Calculated properties

| Compound | Space group | Functional | Result |
|---|---|---|---|
| CuRuO3 | C2, no. 5 | r2SCAN | V/N 10.4 Å3/atom |
| BeCN2 | Cmc21 | derived from r2SCAN and from AFQMC on cohesion (with the RPA's size correction) | cohesive energy per unit volume (AFQMC) 0.762 eV/Å³ |